Simulation summary

Q: What does r2SCAN give for Pd2GeSi (space group No. 31)?
A: The electronic density of states near the Fermi level (within about 0.2 eV) is 0.230 states/eV per atom.

Q: What does PBEsol give for Pb3Si5 (space group No. 25) (-1% biaxial strain in the (001) plane)?
A: The electronic density of states near the Fermi level (within about 0.2 eV) is 0.306 states/eV per atom and the ⟨σ_∥⟩ (tension positive) is -0.673 GPa.

Task: estimate the r2SCAN+rVV10 result for Bi2Ni2S3Se3 (space group No. 146).
Answer: electronic density of states near the Fermi level (within about 0.2 eV) 0.648 states/eV per atom

Q: What does PBEsol give for CdLaLiSb2 (space group No. 47)?
A: The electronic density of states near the Fermi level (within about 0.2 eV) is 0.370 states/eV per atom, the modulus of rigidity (Hill average) is 26.89 GPa, the Hill Young's modulus E_H is 68.96 GPa, the isotropic Poisson ratio (VRH) is 0.282, the polycrystalline longitudinal elastic wave velocity v_l is 3.665 km s⁻¹ and the polycrystalline shear wave velocity is 2.018 km s⁻¹.

Task: estimate the PBEsol result for CrCuTe2 (space group No. 115) (+2% uniaxial strain along [100], other dimensions held).
Answer: electronic density of states near the Fermi level (within about 0.2 eV) 0.499 states/eV per atom, degree of spin polarisation around E_F 99.29 %, largest local magnetic moment (spin contribution) 3.176 μ_B, strain energy E_s 2.353 meV/atom and uniaxial stress (+ tensile, − compressive) 1.516 GPa

Task: estimate the PBEsol result for TiZrN2 (space group No. 123) (+3% uniaxial strain along [001]).
Answer: electronic density of states near the Fermi level (within about 0.2 eV) 0.441 states/eV per atom and Fermi velocity averaged over the Fermi surface 6.995 10⁵ m/s

Task: estimate the optB88-vdW result for TlAuAsCl (space group No. 156) (at 2 GPa).
Answer: electronic density of states near the Fermi level (within about 0.2 eV) 0.622 states/eV per atom

Q: What does LDA give for Zn2TeSe (space group No. 166) (on the lattice of Mn2TeSe)?
A: The electronic density of states near the Fermi level (within about 0.2 eV) is 0.326 states/eV per atom and the Fermi velocity averaged over the Fermi surface is 5.565 10⁵ m/s.

Task: estimate the PBEsol result for Pb2Co3Fe3C2 (space group No. 115).
Answer: electronic density of states near the Fermi level (within about 0.2 eV) 0.905 states/eV per atom, degree of spin polarisation around E_F 8.99 %, largest local magnetic moment (spin contribution) 0.893 μ_B and total energy with respect to the Pmmm-ordered phase -9.162 meV/atom

Task: estimate the vdW-DF-cx result for ZrLiPb2 (space group P4/nmm) (on the lattice of ZrCuPb2).
Answer: electronic density of states near the Fermi level (within about 0.2 eV) 0.537 states/eV per atom

Task: estimate the SCAN result for Nb2TaHfN4 (space group No. 123).
Answer: electronic density of states near the Fermi level (within about 0.2 eV) 0.419 states/eV per atom

Task: estimate the r2SCAN result for Sn3InAu (space group No. 9).
Answer: electronic density of states near the Fermi level (within about 0.2 eV) 0.400 states/eV per atom